DFT results

At the CAM-B3LYP level, a substitutional Sb impurity at the Se site in AgCd$_{2}$GaSe$_{4}$ (I-42m) (substitution level 1/16) shows a calculated widest DOS gap near the Fermi level E$_{F}$ of 2.922 eV, a calculated electronic gap between occupied and empty levels of 2.922 eV, a net spin magnetisation per cell of 1 μB and a highest spin magnetic moment among all atomic sites of 0.292 μB. In the lab, undoped AgCd2GaSe4 (phase not stated) shows a band gap of 1.7 eV (293 K, approximate value).